- InSc3S6 (space group #146), missing sulfur atom, site 9b at 0.0 0.69 0.6, in the growth that favours it most: r²SCAN with HSE06 band edges (remark: further charges may be stable) formation energy in the +2 charge state with the Fermi level at the valence band maximum -1.08 eV, formation energy in the +1 charge state with the Fermi level at the valence band maximum 0.87 eV, formation energy in the 0 charge state with the Fermi level at the valence band maximum 2.24 eV